vdW-DF2 gives Ag2Ni3Ba (space group P6/mmm, No. 191) an atomic volume of 20.4 Å³ per atom. r²SCAN predicts that MoCrTa4Ti4 (space group P-1, No. 2) has a largest Ti–ligand distance in the first coordination shell of 3.461 Å. r²SCAN predicts that ZnHg2PbTe2S2 (space group Pmm2, No. 25) has an atomic volume of 31.0 Å³ per atom. PET-OMat-S (machine-learned potential) predicts that BiAu2Ca4P (space group P2/m, No. 10) (remark: without LO-TO splitting) has a highest-frequency Γ mode without LO–TO splitting of 218 cm^-1. BEEF-vdW gives AgSrO2 (space group P4/mmm, No. 123) (uniaxial [001] strain of +0.8%) a density of states within about 0.2 eV of the Fermi energy of 0.171 states/eV per atom, an average v_F of 7.668 10⁵ m/s, a strain energy per atom of 0.297 meV atom⁻¹ and a uniaxial stress (tension positive) of 0.965 GPa. HSE06 gives CuLaBaS3 (space group Cmcm, No. 63) a D_calc of 4.772 g/cm^3, a mean nearest-neighbor separation of 2.593 Å, a cell length a of 4.152 Å, a unit-cell parameter b of 13.54 Å, a c lattice constant of 10.80 Å and a mean distance d_avg of the 4 nearest atoms from the Cu site of 2.414 Å. HSE06 predicts that MnCr2 (space group Cmcm, No. 63) (under biaxial strain of +1.6% in the (010) plane, other dimensions fixed) has a calculated energy gap of 0.00 eV. GGA-PBEsol predicts that Al2TeSe4 (space group I4/m, No. 87) (pressurized to 1 GPa) has a calculated lowest direct bandgap of 1.743 eV.